DFT results

1. gas-phase bond fission of YCl2Br yielding YCl2 + Br: CCSD(T)//ωB97X-D3(BJ) (remark: not checked against measurements) energy required to break the bond at T = 0 K 4.64 eV
2. isolated Ag atom on free-standing monolayer h-BN with a four-atom hole (one N and its 3 neighbours) passivated by one H on each of its 6 rim atoms, where it lands, in a periodic sheet of 74 atoms: r2SCAN+rVV10 E_HOMO vs. vacuum level on the side with the atom -4.79 eV, LUMO level, with the atom-side vacuum level as zero -3.57 eV
3. chlorine substituted on the Cu sublattice at the symmetric (112)[1-10] tilt grain boundary in θ-CuAl2, 1.21 solute atoms per nm²: PBEsol + Landauer transport (remark: the same calculation in r2SCAN missed its lab check on pure metals' clean boundaries; may include another fault beside the boundary; a lower structure may exist; may not be converged) solute-induced increase in specific grain boundary resistance 0.194 fΩ m², area-normalized resistance 0.710 fΩ m², mean electron reflection probability 42.2 %, G/A (Landauer) 0.5944 ×10¹⁵ S/m²
4. the aqueous equilibrium [CuF(H2O)5]⁺ ⇌ [CuF(OH)(H2O)3] + H2O + H⁺: PBE0-D3(BJ)/SMD//B3LYP-D4 with no outer waters and a literature proton hydration energy (remark: the same calculation in ωB97M-V/SMD missed its lab check; the method's mean absolute error on like measurements is 4.1 log units) pK_a at 25 °C 7.6